Within r2SCAN, Y10Ge3Bi3 (space group P-62m) is found to have a cell volume per atom of 27 Å³/atom. Within r2SCAN, VSnSb (space group Fmmm) is found to have a cell volume per atom of 21 Å³/atom. Y2Rh3PtGa4 (space group P-4m2) was studied in r2SCAN, where its cell volume per atom equals 18 Å³/atom. In2Bi (space group P6_3/mmc) was studied in r2SCAN+rVV10, where its cell volume per atom equals 28 Å³/atom. Within r2SCAN, LiPuOSe (space group P4/nmm) is found to have a cell volume per atom of 18 Å³/atom. TlHg2CdF8 (space group Pmmm) was studied in r2SCAN, where its cell volume per atom equals 14 Å³/atom. Within r2SCAN, ScZrPd4Ga2 (space group P-6m2) is found to have a cell volume per atom of 17 Å³/atom. Within r2SCAN, La3Fe2Ga3 (space group C2/m) is found to have a cell volume per atom of 23 Å³/atom. Mn2OF2 (space group C2/c) was studied in r2SCAN+U, where its cell volume per atom equals 12 Å³/atom. CsTlPdCl4 (space group Pmmm) was studied in r2SCAN+rVV10, where its cell volume per atom equals 33 Å³/atom. Within r2SCAN+rVV10, CsYP2Se4S3 (space group C2) is found to have a cell volume per atom of 29 Å³/atom. Within r2SCAN, Ba6O5F (space group C2/m) is found to have a cell volume per atom of 21 Å³/atom. V5Cr4Al (space group P4/mmm) was studied in r2SCAN, where its cell volume per atom equals 13 Å³/atom. Within r2SCAN+U, Ca3Ni2V3O12 (space group I-42d) is found to have a cell volume per atom of 12 Å³/atom. Pa2FePt3Si4 (space group P-4m2) was studied in r2SCAN, where its cell volume per atom equals 17 Å³/atom. SrGa2Al2 (space group P4/nmm) was studied in r2SCAN, where its cell volume per atom equals 21 Å³/atom.